First-principles data

Crystal, Symmetry, System, Method, Remark, Result
Ti3V2N4 (titanium vanadium nitride), "C2/m, no. 12", -, HSE12s, -, DOS within ~0.2 eV of E_F 0.178 states/eV per atom
Ti3Ir2In3, P-62m, "(10-10) surface, 19.0 Å film", HSE06, doubtful: it includes the strain energy of another functional's geometry, surface energy 1.99 J m⁻²
CuAl2-type FeGe2, -, "Zn_Ge, 1 of 16 replaced", PBEsol+DMFT, -, maximum dynamically screened moment of a d shell in the paramagnetic state 0.996 μ_B; max. d-shell μ_inst 1.924 μ_B
Ca4Al3Si, Pmm2, "neutral Ca vacancy (next to 5 Al and 2 Si), 32-atom cell, from the pure elements", r2SCAN+D3(BJ), -, defect formation enthalpy ΔH_f 2.73 eV